A neutral lead monovacancy (V$_{\mathrm{Pb}}$) (next to 1 C) in Pb$_{3}$C$_{2}$Ge [P3m1, no. 156] (supercell size: 24 atoms, reference: pure elements) was studied in r2SCAN, where its formation energy equals -0.1 eV.